DFT results

Cd3AsI3 [Pm], carriers: electrons by full matrix elements in PBEsol, on HSE06's bands => μn computed using full matrix elements 280 cm2/V·s